C<sub>16</sub>H<sub>48</sub>Ge<sub>4</sub>In<sub>2</sub>P<sub>2</sub> (#2); GW (G₀W₀@PBE); computed band gap: 5.60 eV
intermetallic RuAl<sub>2</sub> (#139), +0.5% [001] uniaxial strain; SG4; volume: 13.7 Å³/atom
AlCu11 (C2/m); PBEsol; energy of formation: -0.07 eV/atom
LiSc<sub>2</sub>OsO<sub>6</sub> (lithium scandium osmium oxide) (#14), +1.5% (001) biaxial strain, out-of-plane dimension fixed; r2SCAN; largest spin moment on one atom: 2.131 μB; energy relative to the unstrained cell: 4.995 meV/atom; mean in-plane stress, positive in tension: 5.068 GPa
C<sub>10</sub>H<sub>2</sub>F<sub>2</sub>O<sub>2</sub>S<sub>2</sub> (#15); r2SCAN+D3(BJ); volume: 12.9 Å³/atom
Ge4 Hf2 Ni4 Si1 (#71); PBEsol (remark: without LO-TO splitting); top optical phonon: 295 cm-1
ordered CdBe<sub>2</sub>Se<sub>1.5</sub>S<sub>1.5</sub> (#1); PET-OMAD-S (machine-learned potential) (remark: without LO-TO splitting); top optical phonon: 542 cm-1
Ag2CdSnSTe3 (Cc); PBEsol; bulk modulus: 45 GPa
rutile chromium(IV) oxide (#136); r2SCAN (remark: not the ground state); net moment: 0.00 μB/atom; vs expt.: saturation moment per atom 0.67 μB (rutile, 0 K)
C20H16 (P-1), at 1.5 GPa; rVV10 (remark: doubtful: the cell isn't fully relaxed); mean electron mass: 3.55 m_e
intermetallic AgCrRh<sub>2</sub> (#123); PET-OMat-S (machine-learned potential); bulk modulus: 168 GPa
TaFe2P2 (P-3m1); PBEsol; energy of formation: -0.69 eV/atom
LiHfRhGe (lithium hafnium rhodium germanide) (#216); WC; Poisson's ratio (Hill average): 0.302; longitudinal speed of sound in a polycrystal: 4.894 km/s; transverse speed of sound in a polycrystal: 2.604 km/s; elastic Debye temperature: 352.9 K
intermetallic BaCuZn<sub>2</sub> (#63), +1.5% [100] uniaxial strain; PET-OMat-S (machine-learned potential); energy relative to the unstrained cell: 0.723 meV/atom; uniaxial stress, positive in tension: 0.669 GPa
intermetallic TaCo<sub>5</sub> (#189), in the TaCu<sub>5</sub> lattice; MS-B86bl; density of states within about 0.2 eV of the Fermi level: 1.156 states/eV per atom; spin polarisation near the Fermi level: -40.43 %; largest spin moment on one atom: 1.564 μB
NaCN (Cc), at 0.5 GPa; optPBE-vdW; volume: 16.3 Å³/atom